{"compound": "Tl4HfSnF12", "space_group": "P-3m1", "method": "r²SCAN+rVV10", "m_e* [m_e]": 0.66}
{"compound": "TiOF2", "space_group": "P4/mmm", "system": "at 6 GPa", "method": "PBE", "remark": "doubtful", "m_e* [m_e]": 1.40}
{"compound": "Sb2AsPO8", "system": "sheet", "method": "r²SCAN+D4", "m_e* [m_e]": 1.03}
{"compound": "Hf2SnSiO8", "space_group": "I-4m2", "method": "PBE", "m_e* [m_e]": 0.54}
{"compound": "MgCdSeTe", "space_group": "Pmm2", "method": "r²SCAN", "m_e* [m_e]": 0.16}
{"compound": "GeSi2N4", "space_group": "Pm", "system": "-2.4% biaxial strain in the (100) plane, other dimensions held", "method": "GFN1-xTB (tight binding)", "m_e* [m_e]": 1.23}
{"compound": "SrPbTi2O6", "space_group": "Pmm2", "method": "PBE", "remark": "doubtful", "m_e* [m_e]": 0.95}
{"compound": "LaSi2NbO8", "space_group": "I-4m2", "method": "LDA", "remark": "doubtful: the k-points may have missed a band edge, or a crossing of bands", "m_e* [m_e]": 3.66}